2H-WSe2:Hf (P63/mmc, [Hf] = 6.7×10²⁰ cm⁻³, 4.17% of W sites), bulk layered crystal, ordered array of neutral dopants, lattice fixed at undoped r2SCAN+rVV10, site symmetry -6m2 / r²SCAN+rVV10 (remark: not checked against measurements) / mean nearest-neighbor distance of Hf 2.611 Å / displacement of Hf from the lattice site 0.00 Å / mean nearest-neighbor distance of the replaced atom in the undoped host 2.533 Å